Q: What does r2SCAN+rVV10 give for Sr3Cr2O8 (R-3m)?
A: The spin magnetic moment of Cr is 0.75 μ_B.